Simulation summary

ordered WVSTe2.5Se0.5 in Cm by rev-vdW-DF2 → density of states N(E) averaged over approximately EF ± 0.4 eV 0.565 states/eV per atom
LaAg5 in F-43m, neutral La vacancy, supercell of 24 atoms by DFT-PBEsol → density of states N(E) averaged over approximately EF ± 0.4 eV 0.470 states/eV per atom
LaPd7 in Fm-3m, La-site Zr, site fraction 1/4 by DFT-r2SCAN → density of states N(E) averaged over approximately EF ± 0.4 eV 0.969 states/eV per atom
AgSnF6 in P-1, neutral Ag vacancy, supercell of 32 atoms by DFT-PBEsol → density of states N(E) averaged over approximately EF ± 0.4 eV 0.381 states/eV per atom
ZrTa2N4 in Cmcm by DFT-HSE06 → density of states N(E) averaged over approximately EF ± 0.4 eV 0.310 states/eV per atom
Ba2Pt5Ga4 in Fmmm by DFT-HSE06 → density of states N(E) averaged over approximately EF ± 0.4 eV 0.311 states/eV per atom
hcp Rb in P6_3/mmc, neutral Rb self-interstitial, supercell of 36 atoms by DFT (LDA) → density of states N(E) averaged over approximately EF ± 0.4 eV 0.726 states/eV per atom
NbMo5PtAg in Pmm2 by DFT-HSE06 → density of states N(E) averaged over approximately EF ± 0.4 eV 0.796 states/eV per atom
Y5Bi4Se in I4/m, neutral Y vacancy (next to 4 Bi and 2 Se), supercell of 30 atoms by r2SCAN+SOC → density of states N(E) averaged over approximately EF ± 0.4 eV 0.201 states/eV per atom
Zr3AlC in Cmcm, Zr-site Na (15-fold site), site fraction 1/18 by HSE12s → density of states N(E) averaged over approximately EF ± 0.4 eV 0.497 states/eV per atom
Sc3Cu4Si4 in C2/m, neutral Cu vacancy, supercell of 33 atoms by TM → density of states N(E) averaged over approximately EF ± 0.4 eV 0.316 states/eV per atom
AuBi2Sb in R-3m, neutral Sb vacancy, supercell of 28 atoms by N12 → density of states N(E) averaged over approximately EF ± 0.4 eV 0.486 states/eV per atom
Hf2VSi2Ge in Cmmm by DFT-HSE06 → density of states N(E) averaged over approximately EF ± 0.4 eV 0.446 states/eV per atom
Ti3C2O in C2/m, neutral C vacancy (site 3 of 3), supercell of 36 atoms by r2SCAN+D3(BJ) → density of states N(E) averaged over approximately EF ± 0.4 eV 0.372 states/eV per atom
SrMgZnGa2 in I-4m2 by DFT-PBEsol → density of states N(E) averaged over approximately EF ± 0.4 eV 0.411 states/eV per atom, shear modulus (VRH average) 33.86 GPa, E_VRH 83.13 GPa, C11 94.23 GPa, C12 20.71 GPa, C13 34.67 GPa
β-Ti3Au, Ti-site Ta, site fraction 1/24 by SOGGA → density of states N(E) averaged over approximately EF ± 0.4 eV 1.071 states/eV per atom
Nb6WAl in Pm-3, neutral Al antisite on the W site, supercell of 32 atoms by DFT-PBEsol → density of states N(E) averaged over approximately EF ± 0.4 eV 0.907 states/eV per atom
Ti2NbPd8 in C2/m by mBEEF → density of states N(E) averaged over approximately EF ± 0.4 eV 0.530 states/eV per atom
MnRu2As in Fm-3m by DFT (LDA) → density of states N(E) averaged over approximately EF ± 0.4 eV 0.682 states/eV per atom, spin polarization near the Fermi level 57.43 %, maximum atom-resolved spin moment 3.103 Bohr magnetons, spin-orbit-induced magnetic anisotropy energy (positive for an easy axis) 0.000 meV per atom, volumetric magnetocrystalline anisotropy Kmc (positive for easy axis, negative for easy plane) 0.000 MJ/m³, orbital moment of the most magnetic element 0.045 Bohr magnetons
NbVAu in Cmmm by DFT-HSE06 → density of states N(E) averaged over approximately EF ± 0.4 eV 0.503 states/eV per atom, shear modulus (VRH average) 67.00 GPa, E_VRH 180.1 GPa, maximum phonon frequency at Γ (simulation cell) 291.0 cm^-1, ΔE_mix vs. Fmmm Nb2Au and Fmmm V2Au 15.78 meV per atom, νH 0.344
FeSi-type PdAl, Al-site Nb, site fraction 1/16 by DFT (LDA) → density of states N(E) averaged over approximately EF ± 0.4 eV 0.224 states/eV per atom
Cd4SnSe5 in C2/m, Cd-site Bi (site 1 of 2), site fraction 1/12 by OFR2 → density of states N(E) averaged over approximately EF ± 0.4 eV 0.096 states/eV per atom
Au4In5Sn3 in R3m, In-site Cd (site 1 of 5), 20% Cd substitution by DFT-r2SCAN → density of states N(E) averaged over approximately EF ± 0.4 eV 0.317 states/eV per atom
ZrTi6Sn2Si2 in R3m by revTPSS → density of states N(E) averaged over approximately EF ± 0.4 eV 1.006 states/eV per atom